DFT results

Compound; Space group; Theory; Formation energy [eV/atom]
BeCd2PbSe4; Pmm2, #25; PET-OMat-S (machine-learned potential); -0.56